{"compound": "scandium trialuminide (Al3Sc)", "system": "[11-2]-oriented open step edge on the (111) face, L12 structure, unreconstructed, one layer high, from the vicinal (132) surface with terraces 5.8 Å wide, lowest-energy edge termination in PBEsol at midway chemical potentials, whose least coordinated atom is Sc with 6 neighbours, with 0.33 more Sc atoms per period than the crystal and its terraces would have, for the Sc atom with 9 neighbours within 3.46 Å", "method": "DFT-PBEsol", "outward displacement from the bulk site (normal to the vicinal surface) [Å]": -0.04, "mean change in its bond lengths from the bulk [%]": -0.7, "centre of its occupied d states (relative to the Fermi level) [eV]": -1.56}
{"compound": "In-Ga-O in the amorphous phase (In:Ga at. ratio 1:5)", "system": "Ga atom (bonded to 5 O; 2.50 Å from the defect) at interstitial H (charge -1; as a hydroxyl; nearest metals Ga at 2.5 Å, Ga at 2.5 Å, Ga at 2.7 Å, Ga at 3.0 Å and Ga at 3.1 Å)", "method": "DFT-r2SCAN", "remark": "such values missed their lab check; a learned potential made the glass; metals trap two of the electrons, and in HSE06 such forms are almost never as stable as charge +1; includes a lasting rearrangement of the glass", "quadrupole coupling C_Q of ⁷¹Ga [MHz]": 18.8, "field-gradient asymmetry η": 0.62}
{"compound": "diamond cubic Si", "space_group": "Fd-3m", "system": "Pt on Si's site next to Sn on Si's site, net spin 1 μB at charge +1 and 0 μB at charge 0", "method": "DD-r2SCAN", "remark": "the spin is unsure", "mass-weighted displacement ΔQ between the charge states (+1/0) [amu^½ Å]": 2.33, "largest displacement of an atom between the charge states (+1/0) [Å]": 0.11}
{"compound": "cyclic CH2CHCHCHCHCH adsorbed on the Si-terminated TiSi(210) surface (lattice parameters b < c < a)", "method": "rev-vdW-DF2", "net Bader charge on the adsorbate [e]": -1.22, "work function change on adsorption (one adsorbate per 0.97 nm²) [eV]": -0.51, "highest harmonic wavenumber of the adsorbate [cm-1]": 3091}
{"compound": "α-gallium oxide", "space_group": "R-3c", "system": "O vacancy, neutral, averaged over directions", "method": "PBEsol (partly with r2SCAN force constants) + T-matrix and Boltzmann transport", "remark": "the same calculation in r2SCAN missed its lab check; may not be converged in the phonon mesh; the change in the bonds probably reaches beyond the atoms calculated; a lower structure may have been missed; this charge state may not be the stable one", "lattice thermal conductivity at 300 K (1e17 defects/cm³) [W/(m K)]": 15.2, "lattice thermal conductivity at 300 K (1e18 defects/cm³) [W/(m K)]": 15.2, "lattice thermal conductivity at 300 K (1e19 defects/cm³) [W/(m K)]": 15.0, "lattice thermal conductivity at 300 K (1e20 defects/cm³) [W/(m K)]": 13.5, "lattice thermal conductivity at 300 K (1e21 defects/cm³) [W/(m K)]": 8.15}
{"compound": "amorphous In-Zn oxide (In:Zn = 1:5)", "system": "O atom (bonded to 4 Zn; 2.98 Å from the defect) at interstitial H (charge -1; as H on metal; nearest metals Zn at 1.7 Å, Zn at 1.9 Å, Zn at 2.3 Å, Zn at 2.6 Å and Zn at 3.1 Å)", "method": "DFT-r2SCAN", "remark": "not checked against measurements; a learned potential made the glass; usually not the lowest form at this charge; without the cell's charged background, about 0.2 eV higher per unit of positive charge; with the core hole its sign may differ", "initial-state O 1s binding-energy shift (relative to its element's mean in the defect-free film) [eV]": 0.21, "initial-state O 1s binding-energy shift (relative to the same atom without the defect) [eV]": -0.01}
{"compound": "the reaction C2H5* → C2H4* + H* on Si-terminated tetragonal MoSi2(112)", "method": "harmonic transition-state theory on rev-vdW-DF2", "remark": "this method missed its lab check on barriers", "log10 of the forward rate constant in s⁻¹ (200 °C)": -5.0, "log10 of the forward rate constant in s⁻¹ (300 °C)": -1.9, "log10 of the forward rate constant in s⁻¹ (400 °C)": 0.3, "log10 of the backward rate constant in s⁻¹ (300 °C, per site at unit coverages)": 0.8}
{"compound": "SiMe3(OMe) adsorbed on W(110), with half a layer of O in threefold hollows (2×1)", "system": "coverage 0.88 per nm², reacted: split into SiC3H9 (on O) and CH3O (on W), 1 Si-O bond opened", "method": "rev-vdW-DF2", "remark": "not checked against measurements; other products may be lower", "reactive adsorption energy from the gas (negative if exothermic) [eV]": -1.31}
{"compound": "gallium arsenide (GaAs)", "space_group": "F-43m", "system": "in tension along [110], other stresses relaxed", "method": "DFT-r2SCAN", "transverse strain (along [001], at 15% tensile strain) [%]": -6.9, "transverse strain (along [001], at 17.5% tensile strain) [%]": -8.2, "transverse strain (along [001], at 20% tensile strain) [%]": -9.6, "transverse strain (along [001], at 22.5% tensile strain) [%]": -11.1, "transverse strain (along [001], at 25% tensile strain) [%]": -13.1, "transverse strain (along [001], at 27.5% tensile strain) [%]": -15.2}
{"compound": "surface reaction CH3OH* + F* ⟶ CH3O* + HF* on the Ir(211) slab", "method": "rev-vdW-DF2", "remark": "the saddle is mainly another motion than the bond's breaking", "O-H distance in the transition state (breaking bond) [Å]": 1.06, "H-F distance in the transition state (forming bond) [Å]": 1.38, "magnitude of the transition state's imaginary frequency (rigid slab) [cm-1]": 49, "net Bader charge on the adsorbate in the transition state [e]": -0.51, "zero-point correction to the forward barrier [eV]": -0.02}
{"compound": "NiAs-type platinum monobismuthide", "system": "r2SCAN structure", "method": "LAK + Boltzmann transport with a constant mean free path", "remark": "the same calculation in r2SCAN missed its lab check", "ordinary weak-field Hall coefficient at 295 K (negative if electron-like) (field along a) [×10⁻¹⁰ m³/C]": -1.25, "ordinary weak-field Hall coefficient at 295 K (negative if electron-like) (field along c) [×10⁻¹⁰ m³/C]": -1.45, "ordinary weak-field Hall coefficient at 295 K (negative if electron-like) (averaged over directions) [×10⁻¹⁰ m³/C]": -1.32}
{"compound": "reduced-density amorphous InGaZnO4 (ρ = 5.53 g cm⁻³)", "system": "H atom (of a hydroxyl; nearest O at 0.980 and 1.93 Å; its O has Ga at 1.87 Å (which has 4 O), In at 2.22 Å (6 O)) at interstitial H (charge +1; as a hydroxyl; nearest metals Ga at 2.4 Å, In at 2.7 Å, Ga at 2.8 Å, Zn at 2.9 Å and Ga at 2.9 Å)", "method": "DFT-r2SCAN", "remark": "such values missed their lab check, which had only other elements; a learned potential made the glass", "quadrupole coupling C_Q of ²H [MHz]": 0.247, "field-gradient asymmetry η": 0.06}
{"compound": "wurtzite zinc oxide", "space_group": "P63mc", "system": "diffusion of interstitial N, path: the lowest for long-range travel, charge +1", "method": "DFT-HSE06", "remark": "a rival form or path lies close; not checked against measurements", "migration volume (positive if pressure raises the barrier) [Å³]": -3.7}
{"compound": "adsorbed CH2CCH2 on β-phase Mo2N(001) with a mixed Mo–N termination", "method": "rev-vdW-DF2", "remark": "this method missed its lab check", "adsorption energy (negative if bound) [eV]": -2.99, "formation energy (against CH4(g) and H2(g)) [eV]": 1.71}
{"compound": "perovskite BaTiO3", "system": "(001) film at 0% biaxial strain, space group R3m, pseudocubic axes a ≤ b", "method": "PBEsol on r2SCAN+rVV10 geometries", "remark": "this method missed its lab check", "optical permittivity along a": 5.93, "optical permittivity along b": 5.93, "optical permittivity along c": 5.94}
{"compound": "amorphous oxide with a metal composition of In:Ga:Zn = 1:4:1", "system": "O atom (bonded to 3 Ga at 1.81 to 1.90 Å), defect-free, quenched sample 2", "method": "DFT-r2SCAN", "remark": "such values missed their lab check; a learned potential made the glass", "quadrupole coupling C_Q of ¹⁷O [MHz]": 5.47, "field-gradient asymmetry η": 0.31}
{"compound": "bare anatase TiO2(101)", "system": "ordered monolayer of the carboxylic acid C3H6O2 (R-COOH → RCOO* + H*, R = ethyl, H* on a surface anion), 3.45 molecules per nm², 2 per cell", "method": "rev-vdW-DF2", "remark": "this kind of calculation missed its lab check; such changes were mostly too negative", "change in work function on coating (the step in the vacuum level, with no band bending) [eV]": -1.39}
{"compound": "O vacancy in the vicinity of the a-SiO2/a-ZrO2 interface", "system": "2.7 Å into the amorphous ZrO2 from interface 1, total charge +1, reaction: H in the O vacancy → the vacancy + H on a nearby anion", "method": "HISS", "remark": "one path at one site in one model; the products have a lower arrangement; not checked against measurements", "reverse barrier [eV]": 0.37, "reaction energy (final less initial state) [eV]": 2.67}
{"compound": "N(Si)2(Ga) dangling-bond defect near the interfaces of Si3N4 with the polar faces of GaN", "system": "1.1 Å into the amorphous Si3N4 from interface 1, the Ga face, (0001), of GaN against Si3N4, total charge 0, reaction: N• + H2 → N-H + H", "method": "DFT-HSE06", "remark": "one path at one site in one model; the released atom ends up bonded, not free; an end point may not be fully relaxed; not checked against measurements", "energy of the initial state relative to the neutral dangling bond alone and H2 in the gas [eV]": 1.86, "reaction energy from separated reactants to separated products [eV]": 0.34}
{"compound": "the reaction Ru(dmbd)(CO)3* + O* → Ru(dmbd)(CO)2* + CO2* on Ru(10-11)", "system": "dmbd: 2,3-dimethylbutadiene", "method": "harmonic transition-state theory on rev-vdW-DF2", "remark": "this method missed its lab check on barriers; only an estimate, as no saddle converged", "log10 of the forward rate constant in s⁻¹ (200 °C, per site at unit coverages)": -4.3, "log10 of the forward rate constant in s⁻¹ (300 °C, per site at unit coverages)": -1.2, "log10 of the forward rate constant in s⁻¹ (400 °C, per site at unit coverages)": 1.0, "log10 of the backward rate constant in s⁻¹ (300 °C, per site at unit coverages)": 5.4}
{"compound": "hydroxylated monoclinic HfO2(-111), with 2.3 terminal OH and 2.3 bridging OH per nm²", "system": "C atom (bonded to H, N and C) of intact adsorbed pyrrole, coverage 0.76 per nm²", "method": "r2SCAN on r2SCAN+rVV10 geometries", "Bader charge of C (ground state) [e]": 0.30, "Bader charge of C (with the core hole, counting its charge) [e]": -0.74, "adsorbate's gain of Bader electrons with the core hole (which overstates the charge transfer)": 0.14}
{"compound": "bare, unpassivated (110) NiAl", "system": "C atom (bonded to 2 O and C) of intact adsorbed acetic acid, coverage 1.08 per nm²", "method": "PBEsol ΔSCF on r2SCAN+rVV10 geometries", "remark": "its lab check passed, but had no case like this; at best metastable, as a reacted form is lower", "core-level C 1s binding energy (from the Fermi level, calibrated to one measured line) [eV]": 287.75}
{"compound": "beta-silicon nitride", "system": "O_{i}–C_{Si} center, charge -2, C1 symmetry, local vibrational mode: the 2nd highest of 2 found about its light atoms", "method": "RPBE at r2SCAN's lattice", "remark": "further local modes may be missing; may lie within the host's longitudinal optical band", "harmonic wavenumber [cm-1]": 1121}
{"compound": "H2 on I-precovered Rh(111) (6.0 I/nm²)", "system": "1.01 nm² cell", "method": "RPBE//rev-vdW-DF2", "remark": "the same calculation in rev-vdW-DF2 missed its lab check on clean surfaces; it may split as it lands", "change in adsorption energy from the clean surface (positive if weaker) [eV]": 0.28}